hydroxylated monoclinic HfO<sub>2</sub>(-111) slab with a terminal OH density of 2.3 nm⁻² and a bridging OH density of 2.3 nm⁻², reaction C4H9S* → C4H8 + S* + H* at a full inhibitor layer of butanethiol (bound by BuSH + OH* → C4H9S* + H2O; 3.8 per nm²), supercell area of 1.31 nm²; transition-state theory on r2SCAN+rVV10 (remark: this method missed its lab check on layers' densities and losses; the loss may only thin the layer; with estimated vibrations); log10 of the site-normalized net reaction rate in s⁻¹ at 150 °C, with competing channels neglected -18.2; log10 of the site-normalized net reaction rate in s⁻¹ at 250 °C, with competing channels neglected -12.2; log10 of the site-normalized net reaction rate in s⁻¹ at 350 °C, with competing channels neglected -8.1; log10 of the site-normalized net reaction rate in s⁻¹ at 450 °C, with competing channels neglected -5.2
bare TiN(100), dicarbonyl(methylcyclopentadienyl)(nitrosyl)molybdenum adsorbed on a full inhibitor layer of aniline (bound by aniline → C6H6N* + ½ H2; 4.5 per nm²), less one molecule per cell,, 1.78 nm² cell; transition-state theory on r2SCAN+rVV10 (remark: not checked against measurements; its electronic state is in doubt; with estimated vibrations); molecular desorption activation energy from the local Arrhenius slope at 250 °C 0.62 eV; log₁₀ of the Arrhenius prefactor for desorption of the intact molecule, in s⁻¹, at 250 °C 17.9; base-10 logarithm of the rate constant for desorption of the intact molecule in s⁻¹ at 150 °C 10.4; base-10 logarithm of the rate constant for desorption of the intact molecule in s⁻¹ at 250 °C 11.9; base-10 logarithm of the rate constant for desorption of the intact molecule in s⁻¹ at 350 °C 12.8
bare Ru(0001) slab, tricarbonyl(trimethylenemethane)ruthenium adsorbed on a full inhibitor layer of (dimethylamino)dimethyl(octyl)silane (bound by SiMe2(nOct)(NMe2) → SiC12H28N* + ½ H2; 1.9 per nm²), supercell area of 1.57 nm²; rev-vdW-DF2//r2SCAN+rVV10 (remark: not checked against measurements; it binds more strongly between the inhibitors); energy of molecular adsorption, with negative values meaning bound -0.83 eV
methylated amorphous SiO<sub>2</sub> with 2.8 Si-CH<sub>3</sub>/nm² and 1.4 OH/nm² (model of SiOCH), reaction O-[C3H9Si]* + Ir(MeCp)(chd) → O-Ir(chd)* + [C3H9Si]MeCp (Ir(MeCp)(chd) = (1,3-cyclohexadiene)(methylcyclopentadienyl)iridium) at a full inhibitor layer of (dimethylamino)trimethylsilane (bound by SiMe3(NMe2) + H* → SiC3H9* + C2H7N; 0.7 per nm²), supercell area of 1.45 nm²; rev-vdW-DF2//r2SCAN+rVV10 (remark: not checked against measurements; one patch of a glass that a learned potential made; the slab may have a lower form); ΔE<sub>rxn</sub> (separated reactants → adsorbed products) 2.40 eV; reaction energy to the fully separated products, referenced to the separated reactants 2.47 eV
bare W(110) slab, tetrakis(dimethylamido)hafnium adsorbed on a full inhibitor layer of butanethiol (bound by BuSH → C4H9S* + ½ H2; 6.1 per nm²), supercell area of 1.48 nm²; optB88-vdW//r2SCAN+rVV10 (remark: not checked against measurements); energy of molecular adsorption, with negative values meaning bound -0.67 eV
bare Cu(111), reaction Ru(PhEt)(Et-chd) → Ru(Et-chd)* + PhEt* (Ru(PhEt)(Et-chd) = (1-ethyl-1,4-cyclohexadiene)(ethylbenzene)ruthenium) at a full inhibitor layer of butanethiol (bound by BuSH → C4H9S* + ½ H2; 6.1 per nm²), less one molecule per cell,, 1.48 nm² cell; rev-vdW-DF2//r2SCAN+rVV10 (remark: not checked against measurements; a surface atom is drawn up, over an unknown barrier; from a constrained structure, not a true saddle; the inhibitors move aside, over an unknown barrier); saddle-point energy relative to the isolated reactants 2.77 eV; ΔE‡ (from the adsorbed state) 3.37 eV; ΔE<sub>TS</sub>, inhibited minus uninhibited surface, each at its best site 2.80 eV